Calculated properties

At the DFT-PBEsol level, tetragonal Mo2Au (space group I4/mmm, No. 139) shows a DOS within ~0.2 eV of E_F of 0.735 states/eV per atom and a ⟨v_F⟩ of 5.486 10⁵ m/s.
At the PET-OMat-S (machine-learned potential) level, cubic LaAu4Ag (space group F-43m, No. 216) shows a mean atomic volume of 20.8 Å^3/atom.
At the DFT-PBEsol level, orthorhombic VMnIrNi (space group Pmmm, No. 47) (remark: doubtful) shows a bulk modulus B of 242 GPa.
According to RPA@r2SCAN, trigonal Ti5Mo (space group P-3m1, No. 164) has a formation energy from the elements of 0.05 eV per atom.